crystal; symmetry; functional; remark; result
SnGe2S3; Immm; DFT-PBEsol; -; "theoretical density 4.857 g/cm3; mean distance to the closest neighbouring atom 2.675 angstrom; cell parameter a 3.854 angstrom; unit-cell edge length b 5.485 angstrom; cell parameter along the c axis 11.65 angstrom; S-site bond length averaged over the 6 nearest neighbours 2.739 angstrom"
TlInAsCl; Fmmm; PET-OMat-S (machine-learned potential); -; softest optical mode frequency at q = 0 (negative if unstable) 22.68 cm⁻¹
Mg2ZrSnO6; Fm-3m; rigid-ion Morse (force field); without LO-TO splitting; highest-frequency Γ mode without LO–TO splitting 1008 cm⁻¹
VTaO4; P-4m2; DFT-PBE; -; enthalpy of formation -2.5 eV per atom